Simulation summary

| Formula | Symmetry | Theory | Remark | Highest Γ-point phonon frequency [cm^-1] |
|---|---|---|---|---|
| hexagonal Nb2Ge | P-62m | PBEsol | without LO-TO splitting | 303 |
| chalcopyrite BeSiN2 | - | r2SCAN | without LO-TO splitting | 902 |